BiSnCu₂Au₂ (space group I4mm), (100) face, 6.3 Å thick film | DFT-HSE06 (remark: doubtful) | density of electronic states g(E) within roughly 0.2 eV on either side of the Fermi level: 0.271 states/eV per atom
Au₅Ta (space group P-62m), (10-10) face, 17.1 Å thick film | DFT-HSE06 | density of electronic states g(E) within roughly 0.2 eV on either side of the Fermi level: 0.366 states/eV per atom
Au₃SrSi₂ (space group C2/m), (100) face, 21.9 Å thick film | DFT-HSE06 | density of electronic states g(E) within roughly 0.2 eV on either side of the Fermi level: 0.259 states/eV per atom
Ni₄Co (space group I4/m), (001) face, 6.9 Å thick film | DFT (LDA) | density of electronic states g(E) within roughly 0.2 eV on either side of the Fermi level: 1.523 states/eV per atom | spin polarization P close to the Fermi level: -80.83 % | max. atomic spin moment ms: 1.862 μ_B